Task: estimate the DFT (r2SCAN) result for the (010) facet of Cd4Se3Te (Pmm2, #25).
Answer: r2SCAN E_ads(H2, molecular) -0.06 eV

Task: estimate the DFT (r2SCAN) result for S3ScTb (Pnma, #62).
Answer: formation enthalpy -2.31 eV atom⁻¹

Q: What does r²SCAN+rVV10 give for AgSnYb (P-6m2, #187) (remark: the magnetic order is undecided)?
A: The magnetic moment per atom is 0.00 μB/atom.

Q: What does DFT (r2SCAN) give for the (210) facet of β-AlLi (Fd-3m, #227)?
A: The WF is 3.86 eV.